First-principles data

| crystal | symmetry | method | remark | reciprocal of the direction-averaged inverse hole effective mass [m0] |
|---|---|---|---|---|
| Ca<sub>2</sub>ZnO<sub>3</sub> | P2<sub>1</sub>/m | AK13 | doubtful | 1.221 |
| Mg<sub>3</sub>Zn<sub>2</sub>Se<sub>2</sub>Te<sub>3</sub> | R3m | LDA+U | - | 0.320 |
| Sr<sub>3</sub>VBiO<sub>8</sub> | R3m | PBEsol | doubtful | 4.307 |
| Cd<sub>3</sub>ZnS<sub>3</sub>Te | Pm | GLLB-SC | - | 0.337 |